Simulation summary

Task: estimate the CCSD(T)//ωB97X-D3(BJ) result for the gas-phase dissociation HfMe(NMe2) → Hf(NMe2) + CH3 (remark: not checked against measurements; the spin-orbit correction may lower a closed shell slightly too much).
Answer: bond strength (BDE, 0 K) 3.05 eV

Q: What does B2GP-PLYP-D3(BJ)//ωB97X-D3(BJ) give for the gas-phase dissociation GaH2Cl → GaHCl + H (remark: not checked against measurements)?
A: The bond strength (BDE, 0 K) is 3.25 eV.

Task: estimate the r2SCAN-D4//ωB97X-D3(BJ) result for the gas-phase dissociation CH3CF=CH2 → CH3CFCH + H (parent molecule: 2-fluoropropene) (remark: not checked against measurements).
Answer: bond strength (BDE, 0 K) 4.69 eV

Task: estimate the ωB97M-V//ωB97X-D3(BJ) result for vapor-phase Co(NH2) splitting into one cobalt atom and NH2 (remark: not checked against measurements; spin-contaminated).
Answer: bond strength (BDE, 0 K) 2.99 eV